ordered Hf<sub>0.5</sub>Zr<sub>0.5</sub>O<sub>2</sub> in Pc, monoclinic, substitutional Al on the Hf site complexed with substitutional Al on the Zr site (Al<sub>Hf</sub>–Al<sub>Zr</sub>), polar orthorhombic phase, Hf and Zr in alternate (001) planes, charge -1, spin 1/2, about C1 symmetry, nucleus: Zr with 7 O at 2.01 to 2.40 Å, 2.4 Å from the atom with the most spin; hybrid DFT (HSE06) (remark: this charge is never the stable one); quadrupole coupling eQVzz/h of ⁹¹Zr: -51.9 MHz; field-gradient asymmetry η: 0.43; net spin on the atom (in its Voronoi cell): -0.007 electrons; net s spin on the atom (in its PAW sphere): -0.001 electrons; net d spin on the atom (in its PAW sphere): -0.005 electrons
monoclinic ZrO<sub>2</sub> in P2<sub>1</sub>/c, monoclinic, substitutional Ir on the Zr site (Ir<sub>Zr</sub>), charge +2, spin 3/2, about C1 symmetry, nucleus: Zr with 7 O at 2.03 to 2.42 Å, 3.4 Å from the atom with the most spin; r²SCAN on HSE06 geometries (remark: not checked against measurements); quadrupole coupling eQVzz/h of ⁹¹Zr: -32.9 MHz